Computed values

wurtzite ZnO (P63mc), Li on Zn's site next to Mg on Zn's site, charge 0, spin 1/2, about Cs symmetry, nucleus: Mg with 4 O at 1.93 to 1.97 Å, part of the defect, 3.28 Å from the atom with the most spin; DD-PBE0 on HSE06 geometries (remark: the isotropic part lacks core polarization); ²⁵Mg Fermi contact term a_iso: 0.19 MHz; ²⁵Mg axial hyperfine parameter b (A∥ = a + 2b): -0.08 MHz
monoclinic gallia, gallium-site indium adjacent to gallium-site magnesium, charge 0, spin 1/2, on the Ga site with 6 O at a mean 2.00 Å and the Ga site with 6 O at a mean 2.00 Å, about C1 symmetry, nucleus: Mg with 6 O at 1.97 to 2.16 Å, part of the defect, 2.13 Å from the atom with the most spin; r2SCAN on HSE06 geometries (remark: the isotropic part lacks core polarization); ²⁵Mg Fermi contact term a_iso: 2.01 MHz; ²⁵Mg axial hyperfine parameter b (A∥ = a + 2b): -0.18 MHz
B1 magnesia, magnesium-site lithium adjacent to a vacant magnesium site, charge 0, spin 1/2, about C2v symmetry, nucleus: Mg with 6 O at 2.02 to 2.32 Å, 2.32 Å from the atom with the most spin, mean of 4 alike; DD-PBE0 on HSE06 geometries (remark: the isotropic part lacks core polarization); ²⁵Mg Fermi contact term a_iso: 0.56 MHz; ²⁵Mg axial hyperfine parameter b (A∥ = a + 2b): -0.18 MHz
4H-SiC (P63mc), C on Si's site next to Mg on Si's site, 4H polytype, charge +1, spin 3/2, on the hexagonal site of Si and the quasi-cubic site of Si, about Cs symmetry, nucleus: Mg with 4 C at 2.13 to 2.24 Å, part of the defect, 3.02 Å from the atom with the most spin; hybrid DFT (HSE06) (remark: the isotropic part lacks core polarization); ²⁵Mg Fermi contact term a_iso: 8.78 MHz; ²⁵Mg axial hyperfine parameter b (A∥ = a + 2b): 0.92 MHz
α-Al2O3 (R-3c), C on Al's site next to Mg on Al's site, charge +3, spin 3/2, about C1 symmetry, nucleus: Mg with 6 O at 1.94 to 2.11 Å, part of the defect, 3.57 Å from the atom with the most spin; DD-PBE0 on HSE06 geometries (remark: the ground state is unsure; the isotropic part lacks core polarization); ²⁵Mg Fermi contact term a_iso: 0.02 MHz; ²⁵Mg axial hyperfine parameter b (A∥ = a + 2b): -0.05 MHz
wurtzite AlN (P63mc), Hf on Al's site next to Mg on Al's site, charge +1, spin 1/2, about Cs symmetry, nucleus: Mg with 4 N at 1.99 to 2.18 Å, part of the defect, 2.18 Å from the atom with the most spin; PBEsol on HSE06 geometries (remark: the isotropic part lacks core polarization); ²⁵Mg Fermi contact term a_iso: 3.82 MHz; ²⁵Mg axial hyperfine parameter b (A∥ = a + 2b): -1.44 MHz
C (Fd-3m), Mg on C's site next to O on C's site, charge 0, spin 1, about Cs symmetry, nucleus: Mg with 1 O at 1.73 Å and 10 C at 1.83 to 2.59 Å, part of the defect, 2.43 Å from the atom with the most spin; hybrid DFT (HSE06) (remark: the ground state is unsure; the isotropic part lacks core polarization); ²⁵Mg Fermi contact term a_iso: 5.12 MHz; ²⁵Mg axial hyperfine parameter b (A∥ = a + 2b): -2.40 MHz
anatase (titania), titanium-site magnesium adjacent to oxygen-site nitrogen, charge 0, spin 1/2, about Cs symmetry, nucleus: Mg with 5 O at 1.95 to 2.09 Å, part of the defect, 2.71 Å from the atom with the most spin; hybrid DFT (HSE06) (remark: the isotropic part lacks core polarization); ²⁵Mg Fermi contact term a_iso: 0.11 MHz; ²⁵Mg axial hyperfine parameter b (A∥ = a + 2b): -0.16 MHz
c-indium sesquioxide, indium-site magnesium adjacent to indium-site magnesium, charge -1, spin 1/2, on the In site with 6 O at a mean 2.18 Å and the In site with 6 O at a mean 2.19 Å, about C1 symmetry, nucleus: Mg with 6 O at 2.12 to 2.26 Å, part of the defect, 2.26 Å from the atom with the most spin; hybrid DFT (HSE06) (remark: this charge is never the stable one; the isotropic part lacks core polarization); ²⁵Mg Fermi contact term a_iso: 1.74 MHz; ²⁵Mg axial hyperfine parameter b (A∥ = a + 2b): -0.21 MHz